Simulation summary

Within DFT-LDA, BaCaHf2O6 (space group Pmm2) is found to have a mean electron effective mass of 0.59 m_e.

Within PW91, ilmenite-type MnNiO3 (space group R-3) (+4.5% uniaxial strain along [1-100], other dimensions held) (remark: not the ground state; doubtful) is found to have a mean electron effective mass of 2.33 m_e.

hafnium titanate (space group Pnc2) (-2.4% biaxial strain in the (001) plane) was studied in DFT (PBEsol), where its mean electron effective mass equals 2.15 m_e.

Within DFT (PBEsol), GeSiO4 (space group C2) (-1.5% uniaxial strain along [001]) is found to have a mean electron effective mass of 0.63 m_e.

Within r2SCAN meta-GGA, In4AlP5 (space group R3m) is found to have a mean electron effective mass of 0.10 m_e.

Within DFT (PBE), Sr2Bi2O4BrCl (space group Amm2) (-2.25% biaxial strain in the (001) plane) is found to have a mean electron effective mass of 0.69 m_e.

Within mBJ, Pb2GeSiO8 (space group C2/m) is found to have a mean electron effective mass of 0.20 m_e.

Hf3SSe5 (space group R3) (-1% biaxial strain in the (0001) plane) was studied in SCAN, where its mean electron effective mass equals 0.46 m_e.

Li2GeTeO6 (space group R3) (+2% biaxial strain in the (0001) plane) was studied in DFT (PBE), where its mean electron effective mass equals 0.57 m_e.

Within SCAN, Li4PtPdF12 (space group R-3m) is found to have a mean electron effective mass of 2.80 m_e.

Os4GeSi3 (space group R3) was studied in DFT-LDA, where its mean electron effective mass equals 1.73 m_e.

Within PBE+D3(BJ), Mo2S3Te (space group Imm2) (at 4 GPa) (remark: doubtful) is found to have a mean electron effective mass of 0.60 m_e.

Within DFT (PBE), Sc2GaAlN4 (space group R3m) (at 3 GPa) is found to have a mean electron effective mass of 0.38 m_e.

Within DFT-LDA, PbCl2-type stannous chloride is found to have a mean electron effective mass of 0.80 m_e.

Within r2SCAN meta-GGA, Zr4Pt3NiGe4 (space group R3m) is found to have a mean electron effective mass of 1.28 m_e.

Within r2SCAN+D3(BJ), SnPtS4 (space group P3m1) (+1.6% biaxial strain in the (0001) plane) is found to have a mean electron effective mass of 0.54 m_e.